With rev-vdW-DF2, we obtain for HCOO-covered Mo(111) (A = 1.2 nm²) (remark: the surface itself rearranges) a work function (11.6 per nm²) of 6.07 eV and a mean Bader charge per adsorbate (11.6 per nm²) of -0.79 e.